- V_O–S pair near the amorphous Al2O3/β-Ga2O3(-201) heterointerface, 1.1 Å into the β-Ga2O3 from interface 1: r²SCAN (remark: one site in one model; the same calculation in HSE06 missed its lab check) ε(+2/0) − E_VBM(β-Ga2O3) 0.86 eV